First-principles data

Compound & Symmetry & Method & Remark & Mixing energy relative to NiCo$_{2}$Pd and NiCo$_{2}$Pt in the P3m1 structure [meV atom⁻¹] \\
\hline
trigonal Ni$_{4}$Co$_{8}$Pd$_{3}$Pt & P3m1 & r2SCAN & doubtful: it includes the strain energy of another functional's geometry & -1.644 \\
Ni4Co8PdPt3 & P3m1 & r2SCAN & doubtful: it includes the strain energy of another functional's geometry & -1.851 \\